Calculations on MoPd12 (Im-3) with DFT-PBEsol (remark: without LO-TO splitting) yield a highest optical phonon frequency at Γ of 231 cm^-1.

Calculations on Fe2CoPt2Ni (P4mm) with r2SCAN+rVV10 (remark: doubtful: it includes the strain energy of another functional's geometry) yield a heat of formation of -0.17 eV per atom.

Calculations on Zr2TiWN4 (C2/m) with PET-OMat-S (machine-learned potential) yield a heat of formation of -1.33 eV per atom.

With OFR2, we obtain for Al5N3PAs (Imm2) (ε_biax = +0.5% in the (010) plane) a calculated band gap of 0.00 eV.

Calculations on LuAuPd4 (F-43m) with DFT (r2SCAN) (remark: without LO-TO splitting) yield a highest optical phonon frequency at Γ of 314 cm^-1.

Calculations on YbZnSbF (P4/nmm) (constrained to the EuZnSbF lattice) with hybrid DFT (HSE06) yield a strong-absorption onset (α = 10 μm⁻¹) of 2.565 eV, a R at 589 nm of 34.70 %, a real part of the complex refractive index at 589 nm of 3.866, an optical extinction coefficient at a wavelength of 589 nm of 0.081, a real part of the complex refractive index at 193 nm of 0.556 and an optical extinction coefficient at a wavelength of 193 nm of 2.149.

With hybrid DFT (HSE06), we obtain for GeSb4Se7 (P-3m1) (+1% uniaxial strain along [1-100]) a calculated band gap of 0.35 eV.

Calculations on monoclinic benzene (C6H6) (ε_biax = -1.5% in the (001) plane) with HSE06+D3 yield an electron effective mass of 1.44 mₑ.

Calculations on Be2GeSiAs4 (Fmm2) with DFT-PBEsol yield a mean atomic volume of 19.3 A^3/atom.

With DFT-PBEsol, we obtain for IrRuZnGa (F-43m) (ε_biax = -1% in the (110) plane) a calculated band gap of 0.00 eV.

Calculations on PbAl2HfO6 (Amm2) with DFT-PBEsol yield a softest optical mode frequency at q = 0 (negative if unstable) of 73.96 cm^-1, a direction-averaged optical dielectric constant of 4.869, a strong-absorption onset (α = 10 μm⁻¹) of 4.303 eV, a R at 589 nm of 16.19 %, a real part of the complex refractive index at 589 nm of 2.347 and an optical extinction coefficient at a wavelength of 589 nm of 0.000.

Calculations on Rb3KBe2Pb2 (Pm) with DFT-PBEsol yield a reciprocal of the direction-averaged inverse hole effective mass of 1.180 mₑ.